Calculated properties

With PET-MAD corrected by r²SCAN+U, by classical dynamics, we obtain for RbBaBiF6 in Cc an Arrhenius barrier E_act for F diffusion in the ideal crystal, by MD with a DFT-corrected force field of 0.32 eV, a base-10 logarithm of the fluorine tracer diffusion coefficient (or its upper limit) in the pristine crystal at 800 K from molecular dynamics using a DFT-corrected interatomic potential of -5.08 cm²/s and a log σ_ion (or upper bound) for F in the ideal lattice at T = 800 K of -0.11 log₁₀ of S/cm.
With PET-MAD corrected by r²SCAN+U, by classical dynamics, we obtain for RbLaF4 in R-3m (element: F, temperature: 800, vacancies: 0) (remark: from a line fitted to a curved Arrhenius plot) an Arrhenius barrier E_act for F diffusion in the ideal crystal, by MD with a DFT-corrected force field of 0.54 eV.